Simulation summary

CH2OH on Me-amd-precovered Ru(0001) (3.1 Me-amd/nm²), 1.59 nm² cell, Me-amd: N,N'-dimethylacetamidinate by r2SCAN+rVV10//rev-vdW-DF2 (remark: the same calculation in rev-vdW-DF2 missed its lab check on clean surfaces; the clean surface's cell may differ in width) → adsorption energy relative to that on the clean surface (positive = destabilized) 0.39 eV
Al(CH3)3 adsorbed on Mo(321) precovered with 7.2 CH3 per nm², 1.11 nm² cell by RPBE//rev-vdW-DF2 (remark: the same calculation in rev-vdW-DF2 missed its lab check on clean surfaces; it may split as it lands; an adsorbed state may be short-lived; the search may have missed a lower arrangement of the layer; it binds differently on the clean surface) → adsorption energy relative to that on the clean surface (positive = destabilized) 1.47 eV
OOH on Rh(111) with 6.0 preadsorbed Cl atoms per nm², supercell area of 1.01 nm² by rev-vdW-DF2 (remark: this method missed its lab check on clean surfaces; an adsorbed state may be short-lived; a bond is so stretched that an adsorbate may be little more than its pieces; includes a transfer of charge that depends on the cell, and is probably overstated) → adsorption energy relative to that on the clean surface (positive = destabilized) 0.41 eV
Ir(MeCp)(chd) adsorbed on Ir(211) precovered with 1.6 (MeCp) per nm², 1.82 nm² cell, chd: 1,3-cyclohexadiene by optB88-vdW//rev-vdW-DF2 (remark: the same calculation in rev-vdW-DF2 missed its lab check on clean surfaces; an adsorbate's ring lies on the surface, and has nearly left its metal; an adsorbed state may be short-lived) → adsorption energy relative to that on the clean surface (positive = destabilized) 1.82 eV